Computed values

At the DFT (PBEsol) level, Mg-doped monoclinic ZrO$_2$ (P21/c) with Mg on 3.12% of cation sites and charge-compensating vacancies on 1.56% of O sites (stress-free, one quasi-random Zr31MgO63 cell) shows a mean static dielectric constant at fixed strain of 20.1, an ε$_{min}$^S (static, smallest principal value) of 16.9, an intermediate principal clamped static permittivity ε^S of 21.0 and a largest principal low-frequency dielectric constant, clamped (fixed strain) of 22.5.
According to hybrid DFT (HSE06), the tetragonal (P42/nmc) phase of ZrO$_2$ doped with Co on 6.25% of cation sites, with 3.12% of the O sites vacant for charge compensation (stress-free, one quasi-random Zr30Co2O62 cell) (remark: the same calculation in r2SCAN+rVV10 missed its lab check) has a mean static dielectric constant at fixed strain of 41.7, an ε$_{min}$^S (static, smallest principal value) of 20.4, an intermediate principal clamped static permittivity ε^S of 45.1 and a largest principal low-frequency dielectric constant, clamped (fixed strain) of 59.5.
At the r2SCAN+rVV10 level, silicon-doped Hf$_{0.5}$Zr$_{0.5}$O$_2$, monoclinic P21/c polymorph, 6.25% cation-site doping (stress-free, one quasi-random Hf15Zr15Si2O64 cell) shows a mean static dielectric constant at fixed strain of 17.9, an ε$_{min}$^S (static, smallest principal value) of 15.3, an intermediate principal clamped static permittivity ε^S of 18.2 and a largest principal low-frequency dielectric constant, clamped (fixed strain) of 20.3.
At the r2SCAN+rVV10 level, polar orthorhombic (Pca21) ZrO$_2$ with N on 6.25% of the anion sites and compensating vacancies on 3.12% of the O sites (stress-free, Zr32O58N4 cell) (remark: the polar phase is strongly distorted; a more distorted form of the stress-free polar phase is lower) shows a mean static dielectric constant at fixed strain of 27.8, a long-axis (a) static dielectric constant, strain-clamped of 22.2, an ε$_b$ at fixed strain (static) of 29.6 and an ε$_{33}$^S (static, polar axis c) of 31.5.
At the DFT (r2SCAN) level, tetragonal (P42/nmc) ZrO2 with Y on 12.5% of the cation sites, Ti on 6.25% of the cation sites and compensating vacancies on 3.12% of the O sites (stress-free, one quasi-random Zr26Y4Ti2O62 cell) (remark: the same calculation in r2SCAN+rVV10 missed its lab check; the tetragonal cell is distorted, and is tetragonal only on average; the cell is held, and may deform if free) shows a mean static dielectric constant at fixed strain of 35.5, an ε$_{min}$^S (static, smallest principal value) of 25.8, an intermediate principal clamped static permittivity ε^S of 39.2 and a largest principal low-frequency dielectric constant, clamped (fixed strain) of 41.4.
At the DFT (PBEsol) level, the tetragonal (P42/nmc) phase of Hf$_{0.5}$Zr$_{0.5}$O$_2$ doped with La on 12.5% of cation sites, with 3.12% of the O sites vacant for charge compensation (clamped to the polar phase's (001) plane at +2% biaxial strain, in its own lowest orientation, one quasi-random Hf14Zr14La4O62 cell) (remark: the same calculation in r2SCAN+rVV10 missed its lab check; the tetragonal cell is distorted, and is tetragonal only on average) shows a mean static dielectric constant at fixed strain of 39.4, a strain-clamped static relative permittivity normal to the film, fourfold axis perpendicular to the film normal of 43.3, an ε$_{min}$^S (static, smallest principal value) of 33.1, an intermediate principal clamped static permittivity ε^S of 36.5 and a largest principal low-frequency dielectric constant, clamped (fixed strain) of 48.7.
According to r2SCAN+rVV10 with PBEsol's Born charges and ε∞, perovskite-type CaZrO$_3$ ((001) film at -3% biaxial strain, space group P21/m, pseudocubic axes a ≤ b, single domain at 0 K and fixed strain) (remark: not checked against measurements) has an average static permittivity ⟨ε$_s$⟩ of 34.9, a static ε$_r$ perpendicular to the film surface of 41.4, a total (electronic + ionic) dielectric constant along a of 21.0, a static permittivity ε$_b$ of 42.2 and a static permittivity parallel to the c axis of 41.4.
At the r2SCAN+rVV10 level, In-doped monoclinic ZrO$_2$ (P21/c) with In on 6.25% of cation sites and charge-compensating vacancies on 1.56% of O sites (clamped to the polar phase's (001) plane at 0% biaxial strain, in its own lowest orientation, one quasi-random Zr30In2O63 cell) (remark: not checked against measurements) shows a mean static dielectric constant at fixed strain of 19.4, a static ε^S$_{33}$ in the film frame, long axis along the normal and twofold axis in the plane of 16.3, an average high-frequency dielectric constant ε$_∞$ of 4.86, an ε$_{min}$^S (static, smallest principal value) of 16.0, an intermediate principal clamped static permittivity ε^S of 20.8 and a largest principal low-frequency dielectric constant, clamped (fixed strain) of 21.4.
At the DFT-LDA level, the tetragonal (P42/nmc) phase of Hf$_{0.5}$Zr$_{0.5}$O$_2$ doped with Ca on 3.12% of cation sites, with 1.56% of the O sites vacant for charge compensation (clamped to the polar phase's (001) plane at -3% biaxial strain, in its own lowest orientation, one quasi-random Zr16Hf15CaO63 cell) (remark: the same calculation in r2SCAN+rVV10 missed its lab check) shows a mean static dielectric constant at fixed strain of 35.4, a static ε$_r$ normal to the film (constant strain, C$_4$ axis along the film normal) of 19.9, an ε$_{min}$^S (static, smallest principal value) of 19.9, an intermediate principal clamped static permittivity ε^S of 38.5 and a largest principal low-frequency dielectric constant, clamped (fixed strain) of 47.7.
At the DFT-LDA level, HfO$_2$ in the tetragonal P42/nmc phase with 6.25% lanthanum and 6.25% tantalum substitution on the cation sublattice (stress-free, one quasi-random Hf28La2Ta2O64 cell) (remark: the same calculation in r2SCAN+rVV10 missed its lab check; the tetragonal cell is distorted, and is tetragonal only on average) shows a mean static dielectric constant at fixed strain of 40.1, an ε$_{min}$^S (static, smallest principal value) of 21.8, an intermediate principal clamped static permittivity ε^S of 37.5 and a largest principal low-frequency dielectric constant, clamped (fixed strain) of 61.1.
At the r2SCAN+rVV10 level, t-phase (P42/nmc) Hf$_{0.5}$Zr$_{0.5}$O$_2$ with Y and Gd dopants on 3.12% and 3.12% of the cation sites and compensating vacancies on 1.56% of the O sublattice (stress-free, one quasi-random Hf15Zr15YGdO63 cell) (remark: this method missed its lab check) shows a mean static dielectric constant at fixed strain of 47.1, an ε$_{min}$^S (static, smallest principal value) of 20.7, an intermediate principal clamped static permittivity ε^S of 55.1 and a largest principal low-frequency dielectric constant, clamped (fixed strain) of 65.4.
According to DFT (r2SCAN), tetragonal (P42/nmc) Hf0.5Zr0.5O2 (clamped to the polar phase's (011) plane at 0% biaxial strain, in its own lowest orientation, one quasi-random Hf16Zr16O64 cell) (remark: the same calculation in r2SCAN+rVV10 missed its lab check; functionals disagree widely) has a mean static dielectric constant at fixed strain of 88.9, a strain-clamped static relative permittivity normal to the film, fourfold axis perpendicular to the film normal of 135.1, an ε$_{min}$^S (static, smallest principal value) of 17.3, an intermediate principal clamped static permittivity ε^S of 114.3 and a largest principal low-frequency dielectric constant, clamped (fixed strain) of 135.1.
According to DFT (PBEsol), HfO$_2$ with the monoclinic P21/c structure and dual cation substitution by Si (3.12%) and Sn (3.12%) (stress-free, one quasi-random Hf30SiSnO64 cell) has a mean static dielectric constant at fixed strain of 18.6, an ε$_{min}$^S (static, smallest principal value) of 15.7, an intermediate principal clamped static permittivity ε^S of 18.7 and a largest principal low-frequency dielectric constant, clamped (fixed strain) of 21.4.
According to DFT (PBEsol), monoclinic HfO$_2$ (P21/c) (clamped to the polar phase's (001) plane at -3% biaxial strain, in its own lowest orientation) (remark: not checked against measurements) has a mean static dielectric constant at fixed strain of 17.1, a static ε^S$_{33}$ in the film frame, long axis along the normal and twofold axis in the plane of 14.8, an average high-frequency dielectric constant ε$_∞$ of 5.01, an ε$_{min}$^S (static, smallest principal value) of 14.4, an intermediate principal clamped static permittivity ε^S of 17.9 and a largest principal low-frequency dielectric constant, clamped (fixed strain) of 19.1.
According to DFT (r2SCAN), monoclinic (P21/c) ZrO2 with La on 12.5% of the cation sites and Nb on 12.5% of the cation sites (stress-free, one quasi-random Zr24La4Nb4O64 cell) (remark: the monoclinic phase is strongly distorted) has a mean static dielectric constant at fixed strain of 26.9, an ε$_{min}$^S (static, smallest principal value) of 19.0, an intermediate principal clamped static permittivity ε^S of 25.4 and a largest principal low-frequency dielectric constant, clamped (fixed strain) of 36.5.
According to r2SCAN+rVV10, Pca2₁ Hf$_{0.5}$Zr$_{0.5}$O$_2$ with 6.25% Al on cation sites, compensated by vacancies on 1.56% of O sites ((001) film at -3% biaxial strain, one quasi-random Hf15Zr15Al2O63 cell) (remark: not checked against measurements) has a mean static dielectric constant at fixed strain of 22.5, a static dielectric constant perpendicular to the film plane at constant strain of 27.1, an average high-frequency dielectric constant ε$_∞$ of 4.82, a long-axis (a) static dielectric constant, strain-clamped of 18.8, an ε$_b$ at fixed strain (static) of 21.8 and an ε$_{33}$^S (static, polar axis c) of 27.1.
At the DFT (PBEsol) level, anatase TiO2 with 1 Zn for Ti and 1 O vacancy in 8 formula units (lowest arrangement found, stress-free, space group Cm, the ideal anatase cell's axes a ≤ b, single domain at 0 K and fixed strain) (remark: the same calculation in r2SCAN+rVV10 missed its lab check; the cell is polar, so this may be a frozen ferroelectric's response) shows an average static permittivity ⟨ε$_s$⟩ of 41.0, a total (electronic + ionic) dielectric constant along a of 39.2, a static permittivity ε$_b$ of 57.4 and a static permittivity parallel to the c axis of 26.3.
At the DFT (r2SCAN) level, polar o-Hf$_{0.5}$Zr$_{0.5}$O$_2$ (Pca2_1) with a cation sublattice that is 6.25% W and 3.12% vacant, the vacancies compensating the W (stress-free, one quasi-random Zr15Hf14W2O64 cell) shows a mean static dielectric constant at fixed strain of 25.7, a long-axis (a) static dielectric constant, strain-clamped of 22.2, an ε$_b$ at fixed strain (static) of 26.3 and an ε$_{33}$^S (static, polar axis c) of 28.5.
According to DFT (PBEsol), polar orthorhombic (Pca21) ZrO2 with Y on 6.25% of the cation sites and compensating vacancies on 1.56% of the O sites ((111) film at 0% biaxial strain, one quasi-random Zr30Y2O63 cell) (remark: not checked against measurements) has a mean static dielectric constant at fixed strain of 26.6, a static dielectric constant perpendicular to the film plane at constant strain of 26.4, an average high-frequency dielectric constant ε$_∞$ of 5.42, a long-axis (a) static dielectric constant, strain-clamped of 22.4, an ε$_b$ at fixed strain (static) of 28.4 and an ε$_{33}$^S (static, polar axis c) of 29.1.
At the DFT (PBEsol) level, ZrO$_2$ in the polar orthorhombic Pca2_1 structure with Al replacing 6.25% and Gd replacing 6.25% of the cations, charge-balanced by vacancies on 3.12% of the O sites (stress-free, one quasi-random Zr28Al2Gd2O62 cell) (remark: a more distorted form of the stress-free polar phase is lower) shows a mean static dielectric constant at fixed strain of 26.6, a long-axis (a) static dielectric constant, strain-clamped of 21.2, an ε$_b$ at fixed strain (static) of 28.9 and an ε$_{33}$^S (static, polar axis c) of 29.8.
According to DFT-LDA, the 4-formula-unit SrTiO$_3$ perovskite supercell with 1 Nb substituted for Ti and 1 N for O (lowest arrangement found, stress-free, space group P4, pseudocubic axes a ≤ b ≤ c, single domain at 0 K and fixed strain) (remark: the same calculation in r2SCAN+rVV10 missed its lab check; functionals disagree on whether it's polar; the cell is polar, so this may be a frozen ferroelectric's response; omits the quantum motion that keeps real SrTiO3 non-polar) has an average static permittivity ⟨ε$_s$⟩ of 196, a total (electronic + ionic) dielectric constant along a of 265, a static permittivity ε$_b$ of 265 and a static permittivity parallel to the c axis of 56.7.
According to r2SCAN+rVV10, Hf$_{0.5}$Zr$_{0.5}$O$_2$ in the tetragonal P42/nmc phase with 6.25% titanium substitution on the cation sublattice (clamped to the polar phase's (111) plane at +2% biaxial strain, in its own lowest orientation, one quasi-random Hf15Zr15Ti2O64 cell) (remark: this method missed its lab check; the tetragonal cell is distorted, and is tetragonal only on average) has a mean static dielectric constant at fixed strain of 45.5, an out-of-plane static permittivity at fixed strain, fourfold axis about 55° from the film normal of 31.9, an ε$_{min}$^S (static, smallest principal value) of 18.9, an intermediate principal clamped static permittivity ε^S of 38.8 and a largest principal low-frequency dielectric constant, clamped (fixed strain) of 78.9.
At the DFT (r2SCAN) level, P21/c monoclinic ZrO$_2$ doped with Ge on 6.25% of cation sites, dopants filling adjacent cation planes in turn, planes normal to b of the polar phase (stress-free, Zr30Ge2O64 cell) shows a mean static dielectric constant at fixed strain of 19.5, an ε$_{min}$^S (static, smallest principal value) of 16.4, an intermediate principal clamped static permittivity ε^S of 20.0 and a largest principal low-frequency dielectric constant, clamped (fixed strain) of 22.0.
According to DFT-LDA, perovskite-type BaTiO$_3$ ((001) film at 0% biaxial strain, space group R3m, pseudocubic axes a ≤ b, single domain at 0 K and fixed strain) (remark: the same calculation in r2SCAN+rVV10 missed its lab check; the cell is polar, so this may be a frozen ferroelectric's response) has an average static permittivity ⟨ε$_s$⟩ of 90.0, a static ε$_r$ perpendicular to the film surface of 90.6, a total (electronic + ionic) dielectric constant along a of 89.7, a static permittivity ε$_b$ of 89.7 and a static permittivity parallel to the c axis of 90.5.
At the hybrid DFT (HSE06) level, cation-codoped polar orthorhombic ZrO$_2$ containing Y (3.12% of cation sites) and V (3.12% of cation sites) (stress-free, one quasi-random Zr30YVO64 cell) shows a mean static dielectric constant at fixed strain of 27.1, a long-axis (a) static dielectric constant, strain-clamped of 21.8, an ε$_b$ at fixed strain (static) of 29.8 and an ε$_{33}$^S (static, polar axis c) of 29.6.
At the DFT (r2SCAN) level, monoclinic (P21/c) HfO2 with Y on 6.25% of the cation sites and Ta on 6.25% of the cation sites (stress-free, one quasi-random Hf28Y2Ta2O64 cell) shows a mean static dielectric constant at fixed strain of 18.3, an ε$_{min}$^S (static, smallest principal value) of 14.9, an intermediate principal clamped static permittivity ε^S of 19.1 and a largest principal low-frequency dielectric constant, clamped (fixed strain) of 20.8.
According to r2SCAN+rVV10, Pca2₁ Hf$_{0.5}$Zr$_{0.5}$O$_2$ with 3.12% Pb on cation sites, compensated by vacancies on 1.56% of O sites (stress-free, one quasi-random Zr16Hf15PbO63 cell) has a mean static dielectric constant at fixed strain of 23.5, a long-axis (a) static dielectric constant, strain-clamped of 20.8, an ε$_b$ at fixed strain (static) of 24.6 and an ε$_{33}$^S (static, polar axis c) of 25.1.
At the r2SCAN+rVV10 level, titanium-doped ZrO$_2$, monoclinic P21/c polymorph, 6.25% cation-site doping (clamped to the polar phase's (001) plane at 0% biaxial strain, in its own lowest orientation, one quasi-random Zr30Ti2O64 cell) (remark: not checked against measurements) shows a mean static dielectric constant at fixed strain of 21.2, a static ε^S$_{33}$ in the film frame, long axis along the normal and twofold axis in the plane of 17.2, an average high-frequency dielectric constant ε$_∞$ of 5.03, an ε$_{min}$^S (static, smallest principal value) of 16.8, an intermediate principal clamped static permittivity ε^S of 23.1 and a largest principal low-frequency dielectric constant, clamped (fixed strain) of 23.9.
According to DFT (PBEsol), HfO$_2$ in the tetragonal P42/nmc phase with 12.5% cerium substitution on the cation sublattice (clamped to the polar phase's (111) plane at +2% biaxial strain, in its own lowest orientation, one quasi-random Hf28Ce4O64 cell) (remark: the same calculation in r2SCAN+rVV10 missed its lab check; the tetragonal cell is distorted, and is tetragonal only on average) has a mean static dielectric constant at fixed strain of 33.3, an out-of-plane static permittivity at fixed strain, fourfold axis about 55° from the film normal of 27.1, an ε$_{min}$^S (static, smallest principal value) of 24.5, an intermediate principal clamped static permittivity ε^S of 32.0 and a largest principal low-frequency dielectric constant, clamped (fixed strain) of 43.4.
At the DFT (r2SCAN) level, Hf$_{0.5}$Zr$_{0.5}$O$_2$ with the monoclinic P21/c structure and dual cation substitution by Al (6.25%) and Ta (6.25%) (stress-free, one quasi-random Hf14Zr14Al2Ta2O64 cell) shows a mean static dielectric constant at fixed strain of 19.3, an ε$_{min}$^S (static, smallest principal value) of 16.1, an intermediate principal clamped static permittivity ε^S of 20.0 and a largest principal low-frequency dielectric constant, clamped (fixed strain) of 21.8.
According to r2SCAN+rVV10, monoclinic (P21/c) HfO2 with Sr on 3.12% of the cation sites and compensating vacancies on 1.56% of the O sites (clamped to the polar phase's (001) plane at 0% biaxial strain, in its own lowest orientation, one quasi-random Hf31SrO63 cell) (remark: not checked against measurements) has a mean static dielectric constant at fixed strain of 17.4, a static ε^S$_{33}$ in the film frame, long axis along the normal and twofold axis in the plane of 14.9, an average high-frequency dielectric constant ε$_∞$ of 4.56, an ε$_{min}$^S (static, smallest principal value) of 14.5, an intermediate principal clamped static permittivity ε^S of 18.7 and a largest principal low-frequency dielectric constant, clamped (fixed strain) of 19.1.
At the DFT (PBEsol) level, gallium and scandium co-doped monoclinic Hf$_{0.5}$Zr$_{0.5}$O$_2$ (P21/c) on 6.25% and 6.25% of cation sites respectively, with 3.12% of O sites vacant for charge compensation (stress-free, one quasi-random Hf14Zr14Ga2Sc2O62 cell) shows a mean static dielectric constant at fixed strain of 19.3, an ε$_{min}$^S (static, smallest principal value) of 16.4, an intermediate principal clamped static permittivity ε^S of 19.6 and a largest principal low-frequency dielectric constant, clamped (fixed strain) of 21.8.